Calculated properties

wurtzite ZnO, diffusion of the S(O)-V(O) complex, neutral / r2SCAN (remark: In r2SCAN, at the highest saddle, a mostly filled level lies 0.18 eV above the host's conduction edge, so with that method's gap the defect may not hold this charge there; this method missed its lab check) / Em in the (0 0 1) plane 2.69 eV
α-quartz SiO₂, diffusion of the C(O)-V(O) complex, neutral, unpaired electrons: 2 / RPA+ on r²SCAN's orbitals (remark: The r2SCAN search in the smaller supercell gave a path whose top lies 0.2 eV above this path's highest saddle in that same cell; this method missed its lab check) / 3D migration barrier 4.59 eV
fluorite-type CaF₂, Oᵢ migration, -2 charge state / HSE06 (remark: In r2SCAN a form with the displaced host atom further from the guest, or the host further rearranged, lies up to 0.1 eV below the lowest compact form) / 3D migration barrier 1.51 eV
BiScO₃ (No. 15), migration of the O vacancy, ion charge: -2, path: the easiest / HSE06 on a learned potential's paths / activation energy for migration 0.56 eV
corundum Al₂O₃, Moᵢ migration, +2 charge state, unpaired electrons: 2 / r2SCAN (remark: 1 of the search's elastic bands or relaxations gave no result, which could hide a lower path; this method missed its lab check) / diffusion barrier along [0 0 1] 3.48 eV
zinc-blende ZnS, Siᵢ migration, neutral / r2SCAN (remark: At the highest saddle the closed shell isn't the lowest electronic state) / 3D migration barrier 0.75 eV
rutile GeO₂, Caᵢ migration, +2 charge state / HSE06 / migration energy barrier along the [0 0 1] direction 0.35 eV
anatase TiO₂, Fᵢ migration, +1 charge state / RPA+ on HSE06's orbitals (remark: At the highest saddle the closed shell isn't the lowest electronic state; In earlier runs, with structures that HSE06 relaxed itself, its barrier was 3.18 eV, so r2SCAN's may not suit this or the later methods; this method missed its lab check) / Em in the (0 0 1) plane 2.72 eV